MgSnO3 (P21/m), -1.6% uniaxial strain along [010]
functional: r2SCAN meta-GGA
cell volume per atom: 13.0 Å3/atom

BaSrMg2SeS3 (No. 25)
functional: DFT-LDA
electron effective mass: 0.45 mₑ

Co2C (Pnnm)
functional: DFT (PBEsol)
lowest q = 0 optical phonon frequency ν_opt (minus sign if imaginary): 144.5 cm-1

CsLaTl2I6 (No. 146)
functional: optB88-vdW
calculated VBM–CBM gap: 2.77 eV

rhombohedral BaTiO3 (No. 160), +3% isotropic strain within the (10-10) plane
functional: DFT (PBEsol)
strain energy: 13.58 meV/atom
average of the two in-plane principal stresses (tension taken as positive): 5.461 GPa

YBiS2Se (No. 10)
functional: r²SCAN+D3(BJ)
cell volume per atom: 26.8 Å3/atom

KLi2Sb (No. 160)
functional: DFT (PBEsol)
electron effective mass: 0.18 mₑ

RbScO2 (No. 122), 3 GPa
functional: DFT-LDA
remark: doubtful: it includes the strain energy of another functional's geometry
relative enthalpy ΔH vs. the P63/mmc polymorph: 145.9 meV/atom